Calculated properties

A (10-2) slab of F32 Ge7 Hf4 Mo1 (Pm, monoclinic) was studied in r2SCAN+rVV10, where its γ_surf equals 0.16 J/m2.